VWN3 (Cmcm) was studied in r2SCAN meta-GGA, where its formation enthalpy equals -0.68 eV atom⁻¹.

Within r2SCAN+U, δ-AgV2O5 (remark: the magnetic order is undecided) is found to have a magnetic moment of 0.12 Bohr magnetons per atom.